Simulation summary

HfZrNbS₆ in #149, freestanding sheet, 1L nanosheet
functional: optB86b-vdW
remark: doubtful: it includes the strain energy of another functional's geometry
E_f: -1.43 eV/atom

BaPdP in P63/mmc
functional: r²SCAN+SOC
E_f: -1.08 eV/atom

HfPtGa₆ in #166
functional: r²SCAN
E_f: -0.34 eV/atom

NbMoHfTiO₈ in #3
functional: LDA
remark: doubtful: it includes the strain energy of another functional's geometry
E_f: -3.00 eV/atom

Rb₂Cd₂SSe₂ in #12
functional: r²SCAN
E_f: -1.08 eV/atom

LiSn₃BiTe₅ in #160
functional: rev-vdW-DF2
remark: doubtful: it includes the strain energy of another functional's geometry
E_f: -0.40 eV/atom

ordered SrPtAl₀.₅Ga₁.₅Si in #5
functional: PBEsol
E_f: -0.71 eV/atom

MgV2O2F8 in C2/m, sheet, 1 layer
functional: rVV10
E_f: -2.98 eV/atom

Al₂GeSe in #122
functional: r²SCAN
E_f: -0.44 eV/atom

CaCd3Zn2N2As2 in Pm
functional: PET-MAD-S 1.6 (machine-learned potential)
E_f: -0.21 eV/atom

Al₂B₆N₅P₃ in #156
functional: PET-OMAD-S (machine-learned potential)
E_f: -0.59 eV/atom

ordered PbSi₂.₅Ge₁.₅O₉ in #6
functional: r²SCAN
E_f: -2.37 eV/atom

ScSe₅ in #63, freestanding sheet, 1L nanosheet
functional: LDA
remark: doubtful: it includes the strain energy of another functional's geometry
E_f: -0.59 eV/atom

Ta₂NbGaN in #36
functional: r²SCAN+SOC
remark: doubtful: it includes the strain energy of another functional's geometry
E_f: -0.76 eV/atom

VMoMn2Co12 in Imm2
functional: r²SCAN
remark: doubtful
E_f: 0.09 eV/atom

BaCdTiSe4 in P21/m
functional: PET-OMat-S+D3(BJ) (machine-learned potential)
E_f: -1.12 eV/atom